HfPt$_3$S$_8$ in C2/m by r2SCAN+D3(BJ) (remark: doubtful: differences from other cells or methods may come from unequal k-meshes, smearings or other settings) -> conduction-band effective mass 0.38 m₀
tetragonal samarium cobalt germanide (SmCo₂Ge₂) in I4/mmm, tetragonal by DFT (r2SCAN) -> calculated bandgap energy 0.00 eV